[r²SCAN] Pd4Au3In (114) [I4/mmm] (remark: on (114), next to Au, In and Pd): energy of O2's fragments side by side in r2SCAN = -0.56 eV